Simulation summary

α-PbO2-type F2Mn by r2SCAN+U fit to orders, Monte Carlo => Néel temperature T_N from a fit to the energies of magnetic orderings 60 K [lab value: F2Mn (P42/mnm): Néel temperature 67.33 K (specific heat)]
strontium manganese phosphide SrMnP2 (#38), transition: Néel by r2SCAN fit to orders, Monte Carlo => Néel temperature T_N from a fit to the energies of magnetic orderings 375 K